La4BiAs2 in Cmcm
functional: r2SCAN+rVV10
mean Bader charge on lanthanum atoms: 1.36 e
mean Bader charge on bismuth atoms: -1.73 e
mean Bader charge on arsenic atoms: -1.86 e

C10H10BCl2F4Mo in Pmmn
functional: HSE06 hybrid DFT
calculated minimum direct band gap: 2.73 eV